First-principles data

r2SCAN run on Mn2As (P4/nmm) finished: mass density = 6.52 g/cc, energy above the convex hull of competing phases = -19 meV atom⁻¹, cohesive energy of the solid = 3.47 eV atom⁻¹, density of states at the Fermi energy = 0.42 per eV per atom
r2SCAN run on CoRhO2 (R-3m) finished: mass density = 8.12 g/cc, energy above the convex hull of competing phases = 5 meV atom⁻¹, cohesive energy of the solid = 5.00 eV atom⁻¹, density of states at the Fermi energy = 0.54 per eV per atom
PBE run on LiYAsH (P-6m2) finished: mass density = 4.89 g/cc, energy above the convex hull of competing phases = 18 meV atom⁻¹, cohesive energy of the solid = 3.73 eV atom⁻¹
r²SCAN+rVV10 run on YbBr2 (Pnma) finished: mass density = 6.89 g/cc, energy above the convex hull of competing phases = 52 meV atom⁻¹, cohesive energy of the solid = 3.87 eV atom⁻¹
PBE0 run on NaAuTl (Cmcm) finished: mass density = 9.98 g/cc
r²SCAN+rVV10 run on KCu2VSe4 (Pma2) finished: mass density = 4.29 g/cc, energy above the convex hull of competing phases = 20 meV atom⁻¹, cohesive energy of the solid = 3.90 eV atom⁻¹
r2SCAN run on SrFe2Se4 (I422) finished: mass density = 4.68 g/cc, cohesive energy of the solid = 4.00 eV atom⁻¹
r²SCAN+U run on IrO(OH) (Pmn21) finished: mass density = 11.07 g/cc, energy above the convex hull of competing phases = 114 meV atom⁻¹
r2SCAN run on In2AlN3 (P63mc) finished: mass density = 5.98 g/cc, cohesive energy of the solid = 4.29 eV atom⁻¹
r2SCAN run on Sr3SiH2 (Pnma) finished: mass density = 3.24 g/cc, energy above the convex hull of competing phases = 46 meV atom⁻¹, cohesive energy of the solid = 2.97 eV atom⁻¹
r²SCAN+rVV10 run on AgAlSiO4 (R-3m) finished: mass density = 3.99 g/cc, energy above the convex hull of competing phases = 100 meV atom⁻¹, cohesive energy of the solid = 5.78 eV atom⁻¹
PBE run on K2NiAs2 (Cmcm) finished: mass density = 3.62 g/cc, cohesive energy of the solid = 2.75 eV atom⁻¹, density of states at the Fermi energy = 0.78 per eV per atom
r2SCAN run on BaCuNiO3 (P-1) finished: mass density = 5.77 g/cc, cohesive energy of the solid = 4.74 eV atom⁻¹, density of states at the Fermi energy = 0.228 per eV per atom
r2SCAN run on Cr2ReO6 (P-31m) finished: mass density = 7.25 g/cc, cohesive energy of the solid = 5.59 eV atom⁻¹, density of states at the Fermi energy = 0.23 per eV per atom
r2SCAN run on Mn2O3 (Im-3) finished: mass density = 5.31 g/cc, cohesive energy of the solid = 5.01 eV atom⁻¹, density of states at the Fermi energy = 0.128 per eV per atom; vs experiment: Mn2O3 (phase not stated): density = 4.8 g/cm³, cohesive energy = 4.76 eV per atom
r2SCAN run on K2Pt3Se4 (Fmmm) finished: mass density = 6.83 g/cc, energy above the convex hull of competing phases = 30 meV atom⁻¹, cohesive energy of the solid = 3.98 eV atom⁻¹
r2SCAN run on chalcopyrite MgSiP2 (I-42d) finished: mass density = 2.28 g/cc, energy above the convex hull of competing phases = -77 meV atom⁻¹, cohesive energy of the solid = 3.81 eV atom⁻¹; vs experiment: density = 2.296 g/cm³ (chalcopyrite, X-ray)
PBE run on CsInF4 (P4/mmm) finished: mass density = 4.29 g/cc, energy above the convex hull of competing phases = -19 meV atom⁻¹, cohesive energy of the solid = 3.92 eV atom⁻¹
r2SCAN run on Yb2CdPb (Fm-3m) finished: mass density = 10.12 g/cc, energy above the convex hull of competing phases = -35 meV atom⁻¹, cohesive energy of the solid = 2.57 eV atom⁻¹, density of states at the Fermi energy = 0.47 per eV per atom
PBE run on BaAl2Te4 (P4/nbm) finished: mass density = 4.58 g/cc, energy above the convex hull of competing phases = -64 meV atom⁻¹, cohesive energy of the solid = 3.54 eV atom⁻¹
r2SCAN run on V4IrPtB4 (Pmmm) finished: mass density = 10.32 g/cc, energy above the convex hull of competing phases = 67 meV atom⁻¹, cohesive energy of the solid = 6.36 eV atom⁻¹, density of states at the Fermi energy = 0.72 per eV per atom
r²SCAN+rVV10 run on EuInAlS4 (Ama2) finished: mass density = 4.23 g/cc, energy above the convex hull of competing phases = 13 meV atom⁻¹, cohesive energy of the solid = 4.47 eV atom⁻¹
r2SCAN run on U2Os3Si (P63/mmc) finished: mass density = 17.58 g/cc, cohesive energy of the solid = 7.08 eV atom⁻¹, density of states at the Fermi energy = 1.00 per eV per atom
r²SCAN+rVV10 run on Cs6InAs3 (P21/m) finished: mass density = 4.84 g/cc, energy above the convex hull of competing phases = -53 meV atom⁻¹, cohesive energy of the solid = 2.26 eV atom⁻¹
r2SCAN run on Al2(CN2)3 (C2/m) finished: mass density = 2.48 g/cc, energy above the convex hull of competing phases = 96 meV atom⁻¹, cohesive energy of the solid = 5.84 eV atom⁻¹
r2SCAN run on LuIr2Al (Fm-3m), no spin finished: mass density = 15.23 g/cc, cohesive energy of the solid = 6.46 eV atom⁻¹, density of states at the Fermi energy = 0.06 per eV per atom
r²SCAN+rVV10 run on gamma-MnS (P63mc) finished: mass density = 3.43 g/cc, energy above the convex hull of competing phases = -62 meV atom⁻¹, cohesive energy of the solid = 4.37 eV atom⁻¹; vs experiment: density = 3.248 g/cm³ (wurtzite); MnS (Fm-3m): cohesive energy = 4.03 eV per atom
r2SCAN run on natisite-type Li2TiGeO5 finished: mass density = 3.69 g/cc, cohesive energy of the solid = 5.41 eV atom⁻¹
r²SCAN+D4 run on As3SeS5I (P1) finished: mass density = 3.36 g/cc, energy above the convex hull of competing phases = 91 meV atom⁻¹
r²SCAN+U run on VMoO5 (P4/n) finished: mass density = 4.01 g/cc
r2SCAN run on MoNiBe (Cmcm) finished: mass density = 8.16 g/cc, energy above the convex hull of competing phases = 91 meV atom⁻¹, cohesive energy of the solid = 4.91 eV atom⁻¹, density of states at the Fermi energy = 1.00 per eV per atom
r2SCAN run on Ti2Co3Ni3 (P63/mmc) finished: mass density = 8.11 g/cc, energy above the convex hull of competing phases = 33 meV atom⁻¹, cohesive energy of the solid = 4.99 eV atom⁻¹, density of states at the Fermi energy = 0.54 per eV per atom